Computed values

According to PET-OMat-S (machine-learned potential), cubic Re₂MoTi (No. 225) (-3% (110) biaxial strain) has a volume of 14.7 Å³/atom.
At the PET-OMAD-S (machine-learned potential) level, HfTiS4 (Cmmm) (+1.5% biaxial strain in the (001) plane) shows a volume of 20.8 Å³/atom.
According to DFT (PBEsol), cubic WAgO₃ (No. 221) has a density of states within about 0.2 eV of the Fermi level of 0.223 states/eV per atom, a shear modulus (Hill average) of 59.23 GPa, a Young's modulus (Hill average) of 164.3 GPa, an elastic constant C11 of 467.6 GPa, an elastic constant C12 of 128.2 GPa and an elastic constant C44 of 23.82 GPa.
According to MACE-MPA-0 (machine-learned potential), orthorhombic TaBiSr₂O₆ (No. 25) (remark: doubtful: it includes the strain energy of another functional's geometry) has a formation energy of -2.60 eV/atom.
At the r²SCAN+D3(BJ) level, W2MoReS8 (P-6m2) (at 1.5 GPa) shows a volume of 17.4 Å³/atom.
At the DFT (PBEsol) level, hcp Fe (+1.5% biaxial strain parallel to (0001), zero out-of-plane strain) (remark: without LO-TO splitting) shows a highest zone-center phonon frequency of 329 cm-1.
According to optB88-vdW, SnSi7 (P3m1) has a calculated band gap of 0.00 eV.
At the r2SCAN meta-GGA level, monoclinic Bi₂AuAgK₄ (No. 12) (+1% (100) biaxial strain) shows a longest distance from Au to its first shell of neighbours of 2.761 Å and a strain normal to the (100) plane of -0.795 %.